When a two-dimensional crystal of tin zirconium telluride SnZrTe4 (+1% equibiaxial in-plane strain) is calculated with PBE, the mean nearest-neighbour (NN) spacing is 2.930 angstrom, the separation of the outermost nuclei along the surface normal is 3.542 angstrom, the shortest Te–X distance (X in the first shell) is 2.919 angstrom and the d_max from Te to its first coordination shell is 3.069 angstrom.
When ordered Ge0.5Si0.5O2 (P21/c) (uniaxially strained by +2% along [001], zero transverse strain) is calculated with GLLB-SC, the directional harmonic mean hole mass ⟨1/mh*⟩⁻¹ is 1.553 mₑ.
When intermetallic RuAl2 (P-3m1) (in the unit cell of CoAl2) is calculated with rVV10 (remark: doubtful: differences from other cells or methods may come from unequal k-meshes, smearings or other settings), the lowest optical-branch frequency at the BZ center (negative for an imaginary mode) is 181.3 cm-1.
When ordered Si0.5Ge0.5 (Pmma) (ε_[001] = +1.2%, uniaxial) is calculated with PBEsol, the total energy per atom referenced to zero strain is 1.032 meV atom⁻¹ and the tension-positive uniaxial stress is 1.292 GPa.
In the lab, SiO2 (α-quartz, P3121) shows a formation enthalpy of -217 kcal/mol, or -3.137 eV/atom (298 K). When SiO2 (P6222) is calculated with BLYP, the ΔHf is -2.9 eV atom⁻¹.
We ran PBEsol on the gallium aluminum nitride Ga5AlN6 (P3m1) ((0001)-plane biaxial strain: +2.4%) and found that its a is 3.246 angstrom, its cell length c is 15.28 angstrom, its density ρ is 5.474 g cm⁻³, its mean nearest-neighbour (NN) spacing is 1.950 angstrom, its shortest N–X distance (X in the first shell) is 1.900 angstrom and its d_max from N to its first coordination shell is 1.972 angstrom.
We ran PBEsol on TaB (Fm-3m) (on the lattice of TaC) and found that its mean nearest-neighbour (NN) spacing is 2.220 angstrom and its mean B-site bond distance (CN = 6) is 2.220 angstrom.
When Sr2GaSbO6 (P4/mbm) is calculated with PBEsol, the cell volume per atom is 12 Å^3/atom.
When HfGeSi2O8 (Cmm2) is calculated with AM05, the theoretical energy band gap is 2.3 eV.
We ran LDA on the titanium vanadium oxide TiV3O8 (P2/m) (10 GPa) and found that its net spin moment is 0.2 μ_B/atom.
When AuAg9In2 (Cmmm) is calculated with PBEsol, the cell volume per atom is 17 Å^3/atom.
When the magnesium gold tin sulfide MgAu2SnS4 (I-4) is calculated with r2SCAN (remark: doubtful: it includes the strain energy of another functional's geometry), the ΔHf is -0.5 eV atom⁻¹.